* Ge₂Si [P2₁], neutral germanium-site vacancy (V(Ge)) (site 4 of 4), 24-atom supercell: HSE06 theoretical E_LUMO − E_HOMO 0.000 eV
* Al3P2As [P3m1], neutral As vacancy, 24-atom cell: HSE06 theoretical E_LUMO − E_HOMO 0.000 eV
* Cs4HClBr2 [P2/m], Te substituting for Br (site 2 of 2), 1 in 8: DD-r2SCANH theoretical E_LUMO − E_HOMO 3.101 eV, total spin magnetic moment of the cell 1 Bohr magnetons, maximum site-projected spin moment 0.828 Bohr magnetons
* SrCaGe [P31m], strontium-site tantalum (Ta(Sr)), sublattice concentration 1/9: PBEsol theoretical E_LUMO − E_HOMO 0.000 eV
* stibnite Sb2S3 [Pnma], Ge substituting for Sb (3-fold site), 1 in 16: B3PW91 theoretical E_LUMO − E_HOMO 1.226 eV, total spin magnetic moment of the cell 1 Bohr magnetons, maximum site-projected spin moment 0.259 Bohr magnetons
* Ga7As5Sb2 [Cm], neutral As-on-Ga antisite (site 2 of 7), 42-atom cell: r2SCAN+rVV10 theoretical E_LUMO − E_HOMO 0.000 eV
* In₈P₃As₅ [R3m], neutral indium-site vacancy (V(In)) (site 5 of 8), 48-atom supercell: B3PW91 (remark: doubtful: a hybrid seldom loses a moment, so this one has probably kept a false state from its start) theoretical E_LUMO − E_HOMO 0.000 eV, total spin magnetic moment of the cell 0.000 Bohr magnetons, maximum site-projected spin moment 0.284 Bohr magnetons
* Cu₂CdSiS₃Te [Cm], sulfur-site bismuth (Bi(S)) (site 1 of 2), sublattice concentration 1/12: PBEsol+D3 theoretical E_LUMO − E_HOMO 0.000 eV
* MgHgZnS₃ [C2], mercury-site antimony (Sb(Hg)), sublattice concentration 1/5: HSE06 theoretical E_LUMO − E_HOMO 0.943 eV, total spin magnetic moment of the cell 1 Bohr magnetons, maximum site-projected spin moment 0.485 Bohr magnetons
* Al₃AsSb₂ [Pm], aluminum-site silicon (Si(Al)) (site 4 of 6), sublattice concentration 1/12: vdW-DF3-opt1 theoretical E_LUMO − E_HOMO 0.000 eV
* rock-salt CdSe: r2SCAN theoretical E_LUMO − E_HOMO 0.000 eV
* rhombohedral BaTiO₃, titanium-site chromium (Cr(Ti)), 25% Cr doping: HSE06 theoretical E_LUMO − E_HOMO 2.529 eV, total spin magnetic moment of the cell 2 Bohr magnetons, maximum site-projected spin moment 1.715 Bohr magnetons
* Ca₆Si₂O [P2₁/c], calcium-site titanium (Ti(Ca)) (site 1 of 3), sublattice concentration 1/24: PBEsol (remark: doubtful: the moment doesn't fit the electron count, so bands are partly filled on this k-mesh) theoretical E_LUMO − E_HOMO 0.000 eV
* Y₆ScAlN₈ [R-3m], neutral antisite scandium on the yttrium sublattice (Sc(Y)) (site 3 of 3), 48-atom supercell: LDA theoretical E_LUMO − E_HOMO 0.160 eV
* W₄STe₇ [P3m1], neutral tellurium-site vacancy (V(Te)) (site 7 of 7), 36-atom supercell: HLE17 theoretical E_LUMO − E_HOMO 0.031 eV
* Rb₂LiFeF₆ [Fm-3m], iron-site tin (Sn(Fe)), sublattice concentration 1/4: DD-PBE0 theoretical E_LUMO − E_HOMO 0.000 eV, total spin magnetic moment of the cell 14 Bohr magnetons, maximum site-projected spin moment 4.234 Bohr magnetons
* CdHgSTe [P3m1], neutral sulfur-site vacancy (V(S)) (site 2 of 3), 36-atom supercell: PBEsol+D3(BJ) theoretical E_LUMO − E_HOMO 0.000 eV
* HfZr₄Zn₅ [P4/mmm]: HSE06 theoretical E_LUMO − E_HOMO 0.000 eV
* Na₂CuAs [Cmcm], neutral copper-site vacancy (V(Cu)), 32-atom supercell: HSE06 theoretical E_LUMO − E_HOMO 0.000 eV
* W₃Se₂Te₄ [P3m1], selenium-site arsenic (As(Se)) (site 2 of 2), sublattice concentration 1/8: HSE06 theoretical E_LUMO − E_HOMO 0.000 eV
* Sn3GeSi [Cm]: r2SCAN theoretical E_LUMO − E_HOMO 0.000 eV
* SnGe₁₅ [Amm2], neutral germanium-site vacancy (V(Ge)) (site 7 of 11), 32-atom supercell: HSE06 theoretical E_LUMO − E_HOMO 0.000 eV
* CoAsO₄ [Pnc2], cobalt-site nickel (Ni(Co)), sublattice concentration 1/4: HSE06 theoretical E_LUMO − E_HOMO 1.429 eV, total spin magnetic moment of the cell 1 Bohr magnetons, maximum site-projected spin moment 0.879 Bohr magnetons
* Mo₂SSe₂Te [P-6m2], sulfur-site phosphorus (P(S)), 25% P doping: mTASK (remark: doubtful: the moment doesn't fit the electron count, so bands are partly filled on this k-mesh) theoretical E_LUMO − E_HOMO 0.000 eV